When Ag on the Ta site in WC-type tantalum(III) nitride is calculated with PBEsol (remark: not checked against measurements), the relaxation volume is 2.2 Å³, the slope of the formation energy with tensile biaxial strain in the (001) plane is -170 meV/% and the slope of the formation energy with tensile strain under uniaxial stress along [100] is -60 meV/%. When the anatase polymorph of TiO2 with 1 O-site vacancy and substitution of 2 Ti by Lu per 16 formula units (energetically preferred among sampled configurations, mechanically free, P1 structure, axes a ≤ b of the anatase parent cell) is calculated with PBEsol (remark: the same calculation in PBEsol on the r2SCAN+rVV10 structure missed its lab check), the optical permittivity along a is 6.17, the optical permittivity along b is 5.90 and the optical permittivity along c is 5.62. We ran RPBE//rev-vdW-DF2 on the surface reaction CCHCC(C)O_ads → CCHC_ads + CCO_ads over Ir(211) and found that its activation barrier from the adsorbed reactant is 0.90 eV. When the reaction Ru(PhEt)(chd)* + O* → Ru(cyclo[CH2CHCHCHCHCH])(PhEt)* + OH* on Ru(0001) precovered with 5.0 O per nm² (1.59 nm² cell, PhEt: ethylbenzene, chd: 1,3-cyclohexadiene) is calculated with rev-vdW-DF2 (remark: this method missed its lab check on clean surfaces' barriers), the activation barrier from the separately adsorbed reactants is 2.03 eV. When an N atom (in C10H24MoN3; bonded to C and Mo; one of 2 alike) of the adsorbed product of the step N-H* + Mo(NtBu)2(NMe2)2 → N-Mo(NtBu)2(NMe2)* + HNMe2 on β-Si3N4(0001) termination carrying 6.0 NH2 + 6.0 NH per nm² (θ = 0.67 nm⁻²) is calculated with PBEsol ΔSCF on r2SCAN+rVV10 geometries (remark: not checked against measurements; the product may have lower forms), the core-level N 1s binding-energy shift (relative to N bonded to C and Mo in gaseous Mo(NtBu)2(NMe2)2) is -0.81 eV. When an adlayer of atomic F on N/Ti-terminated TiN(100) (1.07 nm² cell) is calculated with rev-vdW-DF2 (remark: the surface itself rearranges), the work function (14.9 per nm²) is 7.48 eV and the mean Bader charge per adsorbate (14.9 per nm²) is -0.58 e. When a Ga atom (bonded to 4 O; 3.83 Å from the defect) at interstitial H (charge -1; as H on metal; nearest metals In at 1.9 Å, In at 2.0 Å, Zn at 2.2 Å, Ga at 3.2 Å and Zn at 3.3 Å) in a-InGaZnO4 at a low density of 5.53 g/cm³ is calculated with LAK on r2SCAN geometries (remark: such values missed their lab check; a learned potential made the glass; usually not the lowest form at this charge), the quadrupole coupling C_Q of ⁷¹Ga is -12.3 MHz. When one Ne atom in densified amorphous SiO2 (at one cell's bottleneck, in a ring of 8 Si and 8 O atoms, centred 2 Å from the nearest atom of the undisturbed glass, closest contact Ne to O 2.31 Å) is calculated with PBE0-D3(BJ) on r2SCAN+rVV10 geometries (remark: not checked against measurements; the glass is a bond-switching model), the barrier to permeation (highest point of the easiest path through the glass, relative to the free gas) is 0.62 eV and the barrier to diffusion (highest point of the easiest path through the glass, relative to the lowest site) is 0.72 eV. We ran ωB97X-V on the gas-phase addition reaction of MoOCl3 with BH3 giving MoH(BH2O)Cl3 and found that its B-H distance (broken bond, in the product) is 2.90 Å, its B-H Mayer bond order (broken bond, in the product) is 0.00, its Mo-H distance (new bond in the product) is 1.64 Å, its Mo-H Mayer bond order (new bond in the product) is 0.92, its B-O distance (new bond in the product) is 1.33 Å and its B-O Mayer bond order (new bond in the product) is 1.35. When the reaction MoF6 → MoF5* + F* (dissociative adsorption) on m-HfO2(-111) (clean) (lateral cell area of 1.31 nm²) is calculated with transition-state theory on ωB97M-V//r2SCAN+rVV10 (remark: r2SCAN+rVV10 missed its lab check on barriers; a higher saddle may lie on the way; a lower path may exist; the saddle covers only a later part of the step), the log10 of the rate constant of crossing the barrier in s⁻¹ (from the start of the path, 100 °C) is 2.4, the log10 of the rate constant of crossing the barrier in s⁻¹ (from the start of the path, 200 °C) is 4.4, the log10 of the rate constant of crossing the barrier in s⁻¹ (from the start of the path, 300 °C) is 5.7 and the log10 of the rate constant of crossing the barrier in s⁻¹ (from the start of the path, 400 °C) is 6.6. When the reaction BBB* → B2* + B* on Si-terminated MnP-type RhSi(011) (axes b < a < c) is calculated with r2SCAN+rVV10//rev-vdW-DF2 (remark: not checked against measurements), the reaction energy (each species adsorbed separately) is 0.71 eV. We ran RPBE on Si substituting for Mo at the Σ5 (310)[001] symmetric tilt grain boundary in bcc Mo (coverage of 1 Si per 0.31 nm² of grain boundary, strained in tension perpendicular to the boundary at 0 K without Poisson contraction, 52-site bicrystal supercell with a smallest lateral dimension of 5.2 Å and boundaries separated by 13 Å) (remark: not checked against measurements; usually a few % past an instability) and found that its ideal tensile strength (the highest normal stress) is 25.5 GPa. When an O atom (bonded to 2 Ga and 1 Zn at 1.83 to 1.95 Å) in amorphous Ga-Zn-O with Ga:Zn = 2:1 (melt-quench model no. 1, without defects) is calculated with HSE06 on r2SCAN geometries (remark: such values missed their lab check; a learned potential made the glass), the quadrupole coupling C_Q of ¹⁷O is 5.70 MHz. When Ge on Ga's site in free-standing monolayer GaTe is calculated with rev-vdW-DF2 (remark: such values missed their lab check), the transition level above valence band (+1/0) is 0.79 eV, the transition level below conduction band (+1/0) is 0.66 eV, the transition level relative to the vacuum level (+1/0) is -4.70 eV, the transition level above valence band (0/-1) is 1.36 eV, the transition level below conduction band (0/-1) is 0.09 eV and the transition level relative to the vacuum level (0/-1) is -4.14 eV. We ran r2SCAN+rVV10 on monoclinic ZrO2 (P21/c) missing 3.12% of its O atoms, with the resulting vacancies uncompensated (pseudomorphic to the polar phase's (001) plane biaxially strained by -2%, adopting its own minimum-energy orientation, Zr32O62 cell) (remark: not checked against measurements) and found that its shortest edge of the pseudocubic cell is 4.962 Å, its middle edge of the pseudocubic cell is 5.163 Å and its longest edge of the pseudocubic cell is 5.349 Å. When an O atom (bonded to 1 In and 2 Ga; 3.31 Å from the defect) at an O vacancy holding one H (charge +1; as H on metal; the missing O was bonded to 1 In, 1 Ga and 1 Zn; nearest metals Ga at 1.7 Å, Zn at 1.9 Å, In at 2.9 Å, Zn at 3.5 Å and Ga at 3.5 Å) in non-crystalline In–Ga–Zn oxide with [In]:[Ga]:[Zn] = 1:2:1 is calculated with r²SCAN (remark: such values missed their lab check; a learned potential made the glass; includes a lasting rearrangement of the glass), the quadrupole coupling C_Q of ¹⁷O is 5.42 MHz and the field-gradient asymmetry η is 0.56. When a single H substituting for one O in amorphous In–Sn oxide of composition In:Sn = 9:1 (charge: -1, H–Sn bond: 1.98 Å, H–In bond: 2.07 Å, nearest O to H: 2.48 Å) is calculated with r²SCAN (remark: a learned potential made the glass; this method's wavenumbers just missed their lab check), the highest harmonic wavenumber of H is 1137 cm-1 and the Bader charge of H is -0.50 e. When Si on Ga's site next to a vacancy of Ga in wurtzite GaN (P63mc) (charge -1, spin 1/2, about C1 symmetry, nucleus: Si with 4 N at 1.69 to 1.81 Å, part of the defect, 5.15 Å from the atom with the most spin) is calculated with DD-PBE0 on HSE06 geometries (remark: the isotropic part lacks core polarization), the isotropic ²⁹Si hyperfine coupling a is -0.31 MHz and the axial ²⁹Si hyperfine coupling b (A∥ = a + 2b) is -0.12 MHz. We ran HISS on interstitial O near the interface of amorphous Al2O3 on amorphous InGaZnO4 (0.5 Å into the amorphous InGaZnO4 from interface 1, bonded to 1 O at charge +2, bonded to 2 Ga + 1 Zn at charge -2) (remark: one site in one model; includes a wider rearrangement of the stack; the defect moves or rebonds away from this site; the same calculation in HSE06 missed its lab check) and found that its effective correlation energy U (charge 0) is 0.86 eV. We ran r2SCAN+rVV10 on r2SCAN geometries on one impact of a neutral 12 eV H atom on bare Si(100), with buckled dimers (p(2×2)) (incident along the normal, aimed at a point 0.1 Å from the middle of the widest gap between the top atoms, on a line that passes 2.00 Å from Si 1.4 Å below the top and 0.10 Å from Si 2.7 Å below the top, slab at 0 K, at the moment of the greatest force on the projectile) (remark: not checked against measurements; one trajectory, not a mean) and found that its potential energy (relative to the slab at rest and the projectile far away) is 11.23 eV. When the asymmetric 48.9° grain boundary (1 -4 0)/(-10 -2 7) (Σ51) in CsCl-type RuAl is calculated with r2SCAN + Landauer transport (remark: this method missed its lab check on pure metals' clean boundaries; without spin, though a magnetic state lies lower), the specific resistance is 1.73 fΩ m², the mean electron reflection probability (incident from the (1 -4 0) grain) is 68.8 %, the mean electron reflection probability (incident from the (-10 -2 7) grain) is 70.5 % and the Landauer conductance per area is 0.4017 ×10¹⁵ S/m². When initially bare Si0.5Ge0.5(100), with buckled dimers (p(2×2)), after adsorbing 4.9 HCl per nm² (A = 1.23 nm² per surface cell) is calculated with r2SCAN+rVV10 (remark: a rebuilt layer, which a real surface needn't reach; one random arrangement of the alloy; this method missed its lab check on level shifts), the shift of the vacuum level from the unmodified surface (against the potential deep in the slab) is 0.29 eV. When W on the Si site in 3C-carborundum (minimum-energy configuration at every charge state) is calculated with DD-r2SCAN (remark: not checked against measurements), the transition level above valence band (+2/+1) is 1.21 eV, the pressure coefficient of the transition level's height above the valence band (+2/+1) is 6 meV/GPa and the pressure coefficient of the transition level's depth below the conduction band (+2/+1) is -8 meV/GPa. We ran r2SCAN-D4//ωB97X-D3(BJ) on the reaction V(SiH3)Cl3(g) → VCl3(g) + SiH3(g) (remark: not checked against measurements) and found that its bond dissociation energy at 0 K is 1.50 eV.